Simulation summary

* single N-for-O substitution in amorphous-phase InGaZnO4, O site originally coordinated by two Ga (1.88, 1.96 Å), one Zn (2.08 Å) and one In (2.28 Å): DD-PBE0 (remark: a learned potential made the glass; not checked against measurements, and a related check on crystals missed; one site in one model) transition level ε(+/−) measured down from the CBM 1.15 eV, transition level ε(+/−) measured from the VBM 2.45 eV